amorphous 1:4:1 indium-gallium-zinc oxide, Ga atom (bonded to 4 O; 3.76 Å from the defect) at interstitial H (charge -1; as a hydroxyl; nearest metals Ga at 2.4 Å, Zn at 2.5 Å, Ga at 2.8 Å, In at 2.8 Å and Zn at 3.0 Å) / r2SCAN meta-GGA (remark: such values missed their lab check; a learned potential made the glass; metals trap two of the electrons, and in HSE06 such forms are almost never as stable as charge +1) / ⁷¹Ga quadrupole coupling constant (C_Q) -17.0 MHz / quadrupolar asymmetry parameter η_Q 0.72
amorphous 3:1:1 indium-gallium-zinc oxide, Ga atom (bonded to 4 O; 3.74 Å from the defect) at an O vacancy (charge 0; the missing O was bonded to 2 In and 2 Zn; nearest metals Zn at 1.4 Å, Zn at 1.5 Å, In at 2.4 Å, In at 2.6 Å and Zn at 3.6 Å) / r2SCAN meta-GGA (remark: such values missed their lab check; a learned potential made the glass) / ⁷¹Ga quadrupole coupling constant (C_Q) 11.0 MHz / quadrupolar asymmetry parameter η_Q 0.82
amorphous In-Ga-O with In:Ga = 2:1, Ga atom (neighbours O at 1.82, 1.85 and 1.86 Å; H at 1.57 Å; nearest metal Ga at 3.14 Å; 1.57 Å from the defect) at an O vacancy holding one H (charge -1; as H on metal; the missing O was bonded to 1 In and 2 Ga; nearest metals In at 1.7 Å, Ga at 1.9 Å, Ga at 2.4 Å, In at 3.2 Å and Ga at 3.4 Å) / HSE06 on r²SCAN geometries (remark: such values missed their lab check; a learned potential made the glass; it may ionize in a larger cell; metals trap two of the electrons, and in HSE06 such forms are almost never as stable as charge +1) / ⁷¹Ga quadrupole coupling constant (C_Q) 8.2 MHz / quadrupolar asymmetry parameter η_Q 0.45
amorphous Ga-Zn-O with Ga:Zn = 5:1, Ga atom (bonded to 5 O; 3.45 Å from the defect) at an O vacancy with one H 2.1 Å away (charge -1; as H on metal; the missing O was bonded to 3 Ga; the metals nearest to the vacant site are Ga at 1.5 Å, Ga at 1.7 Å, Ga at 2.5 Å, Ga at 3.5 Å and Zn at 3.5 Å) / HSE06 on r²SCAN geometries (remark: such values missed their lab check; a learned potential made the glass; metals trap two of the electrons) / ⁷¹Ga quadrupole coupling constant (C_Q) 11.3 MHz
amorphous Ga-Zn oxide (Ga:Zn = 1:1), Ga atom (bonded to 4 O; 3.40 Å from the defect) at an O vacancy with one H 2.4 Å away (charge -1; as H on metal; the missing O was bonded to 1 Ga and 2 Zn; the metals nearest to the vacant site are Ga at 1.4 Å, Zn at 1.6 Å, Zn at 1.7 Å, Ga at 3.3 Å and Ga at 3.4 Å) / LAK on r²SCAN geometries (remark: such values missed their lab check; a learned potential made the glass; metals trap two of the electrons) / ⁷¹Ga quadrupole coupling constant (C_Q) 14.9 MHz
amorphous In-Ga-O with In:Ga = 1:2, Ga atom (bonded to 4 O; to 5 O without the defect; 2.23 Å from the defect) at an O vacancy holding one H (charge -1; as H on metal; the missing O was bonded to 1 In and 3 Ga; nearest metals Ga at 1.7 Å, Ga at 1.9 Å, Ga at 2.2 Å, In at 2.5 Å and Ga at 3.4 Å) / LAK on r²SCAN geometries (remark: such values missed their lab check; a learned potential made the glass; it may ionize in a larger cell; metals trap two of the electrons, and in HSE06 such forms are almost never as stable as charge +1) / ⁷¹Ga quadrupole coupling constant (C_Q) 20.4 MHz
amorphous In-Ga-O with In:Ga = 1:5, Ga atom (bonded to 6 O; 2.67 Å from the defect) at interstitial H (charge +1; as a hydroxyl; nearest metals Ga at 2.5 Å, In at 2.6 Å, Ga at 2.6 Å, In at 2.6 Å and Ga at 2.7 Å) / LAK on r²SCAN geometries (remark: such values missed their lab check; a learned potential made the glass) / ⁷¹Ga quadrupole coupling constant (C_Q) 9.2 MHz
amorphous Ga2O3, Ga atom (bonded to 5 O; 3.89 Å from the defect) at interstitial H (charge +1; as a hydroxyl; nearest metals Ga at 2.4 Å, Ga at 2.5 Å, Ga at 3.0 Å, Ga at 3.1 Å and Ga at 3.2 Å) / LAK on r²SCAN geometries (remark: such values missed their lab check; a learned potential made the glass; the sign means little, as η is near 1) / ⁷¹Ga quadrupole coupling constant (C_Q) 9.0 MHz
amorphous In-Ga-Zn oxide (In:Ga:Zn = 2:1:3), Ga atom (bonded to 6 O; to 5 O without the defect; 2.56 Å from the defect) at interstitial H (charge +1; as a hydroxyl; nearest metals Zn at 2.3 Å, Ga at 2.5 Å, Ga at 2.6 Å, In at 2.6 Å and In at 2.9 Å) / LAK on r²SCAN geometries (remark: such values missed their lab check; a learned potential made the glass; the sign means little, as η is near 1) / ⁷¹Ga quadrupole coupling constant (C_Q) -16.1 MHz
amorphous In-Ga-Zn oxide (In:Ga:Zn = 2:3:1), Ga atom (bonded to 4 O; 2.96 Å from the defect) at interstitial H (charge -1; as a hydroxyl; nearest metals In at 2.6 Å, Ga at 2.8 Å, In at 2.9 Å, Ga at 3.0 Å and In at 3.1 Å) / LAK on r²SCAN geometries (remark: such values missed their lab check; a learned potential made the glass; metals trap two of the electrons, and in HSE06 such forms are almost never as stable as charge +1; includes a lasting rearrangement of the glass) / ⁷¹Ga quadrupole coupling constant (C_Q) 19.7 MHz
amorphous Ga-Zn-O with Ga:Zn = 2:1, Ga atom (bonded to 4 O at 1.83 to 1.90 Å) (the 2nd highest in coupling of 3 such), defect-free, quenched sample 6 / r2SCAN meta-GGA (remark: such values missed their lab check; a learned potential made the glass) / ⁷¹Ga quadrupole coupling constant (C_Q) 12.4 MHz / quadrupolar asymmetry parameter η_Q 0.68
amorphous In-Ga-Zn oxide (In:Ga:Zn = 2:1:2), Ga atom (bonded to 4 O at 1.82 to 1.88 Å) (the higher in coupling of 2 such), defect-free, quenched sample 5 / HSE06 on r²SCAN geometries (remark: such values missed their lab check; a learned potential made the glass) / ⁷¹Ga quadrupole coupling constant (C_Q) 19.7 MHz
amorphous 1:2:1 indium-gallium-zinc oxide, Ga atom (bonded to 4 O; 3.20 Å from the defect) at an O vacancy with one H 3.3 Å away (charge -1; as H on metal; the missing O was bonded to 2 Ga and 1 Zn; the metals nearest to the vacant site are In at 1.5 Å, Ga at 1.8 Å, Zn at 2.1 Å, In at 3.2 Å and Ga at 3.3 Å) / r2SCAN meta-GGA (remark: such values missed their lab check; a learned potential made the glass; metals trap two of the electrons, and in HSE06 such forms are almost never as stable as charge +1) / ⁷¹Ga quadrupole coupling constant (C_Q) 9.6 MHz / quadrupolar asymmetry parameter η_Q 0.87
amorphous 3:2:1 indium-gallium-zinc oxide, Ga atom (bonded to 5 O; 4.00 Å from the defect) at an O vacancy holding one H (charge -1; as H on metal; the missing O was bonded to 1 In and 2 Ga; nearest metals Ga at 1.8 Å, In at 2.4 Å, Ga at 2.8 Å, In at 3.4 Å and Ga at 3.5 Å) / LAK on r²SCAN geometries (remark: such values missed their lab check; a learned potential made the glass; it may ionize in a larger cell; metals trap two of the electrons, and in HSE06 such forms are almost never as stable as charge +1) / ⁷¹Ga quadrupole coupling constant (C_Q) 13.3 MHz